PdLi2C6 in R-3m by hybrid DFT (HSE06) → high-frequency relative permittivity 3.83, lowest optical phonon frequency at Γ 178 1/cm, highest phonon frequency at Γ with the non-analytical term correction 2142 1/cm
WLa2O6 in P31c by r2SCANh → high-frequency relative permittivity 4.74, lowest optical phonon frequency at Γ 60 1/cm, highest phonon frequency at Γ with the non-analytical term correction 811 1/cm
Gd2O3 in Pnma by HSE06, on the structure from r2SCAN → high-frequency relative permittivity 4.37; vs lab value: Gd2O3 (Ia-3): electronic permittivity 4.4 (square of refractive index)
ThHf2O6 in C2/m by PBE0 → high-frequency relative permittivity 3.78, lowest optical phonon frequency at Γ 96 1/cm, highest phonon frequency at Γ with the non-analytical term correction 735 1/cm
AuAgI2 in C2/c by HSEsol → high-frequency relative permittivity 5.32, lowest optical phonon frequency at Γ 25 1/cm, highest phonon frequency at Γ with the non-analytical term correction 206 1/cm
Hf2TiGeO8 in I-4 by DFT (r2SCAN) → high-frequency relative permittivity 4.86, lowest optical phonon frequency at Γ 132 1/cm, highest phonon frequency at Γ with the non-analytical term correction 832 1/cm, mean polar phonon frequency 207 1/cm
sodium vanadium trioxide (NaVO3) in Cc by DFT (r2SCAN) → high-frequency relative permittivity 5.12, lowest optical phonon frequency at Γ 95 1/cm, highest phonon frequency at Γ with the non-analytical term correction 965 1/cm
NbFe5O10 in P-1 by HSE06, on the structure from r2SCAN+U → high-frequency relative permittivity 5.77
NaIO3 in R3c by DFT (r2SCAN) → high-frequency relative permittivity 3.36, lowest optical phonon frequency at Γ 93 1/cm, highest phonon frequency at Γ with the non-analytical term correction 817 1/cm, mean polar phonon frequency 175 1/cm
In2BaSe4 in Fddd by HSEsol → high-frequency relative permittivity 5.68
potassium lutetium double molybdate (KLuMo2O8) in Pbcn by DFT (r2SCAN) → high-frequency relative permittivity 3.35, lowest optical phonon frequency at Γ 18 1/cm, highest phonon frequency at Γ with the non-analytical term correction 972 1/cm
AuAgK2S2 in P2_1/c by r2SCANh → high-frequency relative permittivity 3.64, lowest optical phonon frequency at Γ 22 1/cm, highest phonon frequency at Γ with the non-analytical term correction 352 1/cm
trimagnesium diphosphide (Mg3P2) in P-3m1 by r2SCANh → high-frequency relative permittivity 7.51, lowest optical phonon frequency at Γ 148 1/cm, highest phonon frequency at Γ with the non-analytical term correction 426 1/cm
Al7O23P5 in P1 by DFT (r2SCAN) → high-frequency relative permittivity 2.14, lowest optical phonon frequency at Γ 33 1/cm, highest phonon frequency at Γ with the non-analytical term correction 1288 1/cm
AlCd2KTe4 in I-42m by DFT (r2SCAN) → high-frequency relative permittivity 7.29
In3AsSe3 in Cm by DFT (r2SCAN) → high-frequency relative permittivity 7.97